Simulation summary

HSE06 predicts that the (0 1 0) face of monoclinic MgCdSeTe (Cc) (17.6 Å thick) has a calculated energy gap of 2.6 eV. LDA predicts that a (11-20) film of K2CuCoH6 (about 11 Å thick (on the ordered crystal's own axes), with Br for the outermost H) has a calculated energy gap of 0.3 eV. HSE06 gives hexagonal Pd3Au3Ag (P6_3/m) a calculated energy gap of 0.0 eV. HSE06 gives the (1 1 0) face of tetragonal Sc3VRu4 (P4/mmm) (10.9 Å thick) a calculated energy gap of 0.0 eV. HSE06 gives the (10-10) surface of Ru2Ir2CuAl3 (R-3m) (4.9 Å film) a calculated energy gap of 0.0 eV. HSE06 predicts that the (11-20) face of trigonal TlMnAsI6 (P312) (3.7 Å thick) has a calculated energy gap of 2.3 eV. r2SCAN gives the (010) surface of NbCo (Pnma) (5.9 Å film) a calculated energy gap of 0.0 eV. PBEsol predicts that PbGeSi2C2Sn2 (C2) (remark: doubtful: it relaxed to a cell whose proportions differ from the given one's by over 8%) has a calculated energy gap of 0.0 eV. HSE06 predicts that YTiCu2Pd4 (Pmm2) has a calculated energy gap of 0.0 eV. HSE06 gives cubic Zr3AuN (Pm-3m) a calculated energy gap of 0.0 eV. HSE06 gives a slab cut parallel to the (110) plane of W2PtPd3 (roughly 9 angstroms thick, using the ordered phase's crystallographic axes, outermost palladium atoms replaced by nickel) a calculated energy gap of 0.0 eV. HSE12s gives Rb2Co2NiS4 (Fmmm) a calculated energy gap of 2.7 eV. r2SCAN+rVV10 gives Ti2MoSeTe5 (Cm) a calculated energy gap of 0.0 eV. r2SCAN+D3(BJ)-ATM predicts that tetragonal Ti5Se4 (I4/m) has a calculated energy gap of 0.0 eV. HISS predicts that the (110) surface of Ga2GeTe (I-42d) (12.6 Å film) has a calculated energy gap of 1.3 eV. AK13 gives KInS2 (Pna21) a calculated energy gap of 3.4 eV. HSE06 gives the (1 0 0) face of tetragonal Be3ZnO4 (I-42m) (4.0 Å thick) (remark: doubtful: the cells may differ in a second way, such as a distortion that only some of them made, so their differences needn't come from the stated change) a calculated energy gap of 2.1 eV. LDA predicts that the (11-20) face of rhombohedral Pt2Cu3Al2 (R3m) (6.9 Å thick) has a calculated energy gap of 0.0 eV. PBEsol+U predicts that the (0 1 0) face of monoclinic MgCu2SiSe3Te (Cm) (4.1 Å thick) has a calculated energy gap of 1.7 eV. HSE06 predicts that the (1 0 0) face of orthorhombic ZrNb2C2 (Immm) (6.4 Å thick) has a calculated energy gap of 0.0 eV. r2SCAN+rVV10 gives the (1 0 0) face of orthorhombic CrRu3 (Imm2) (8.0 Å thick) a calculated energy gap of 0.0 eV. HSEsol gives monoclinic Mg2SbAsTe4Br2 (Cm) a calculated energy gap of 1.5 eV. HSE06 gives rhombohedral WSeO6 (R-3) a calculated energy gap of 2.7 eV. HSEsol predicts that the (001) surface of SiSn (I213) (7.1 Å film, hydrogen-capped) has a calculated energy gap of 0.6 eV.